Simulation summary

Q: What does PBEsol (partly with r2SCAN force constants) + T-matrix and Boltzmann transport give for Li on Si's site in 4H-SiC (P63mc) (4H polytype, quasi-cubic (k) Si site, charge -3, no free-carrier scattering, 1e20 defects/cm³, averaged over directions) (remark: the same calculation in r2SCAN missed its lab check on dopants that give free carriers; the defect's scattering is probably a little low)?
A: The lattice thermal conductivity at 300 K with defect scattering from force-constant changes only is 228 W m-1 K-1.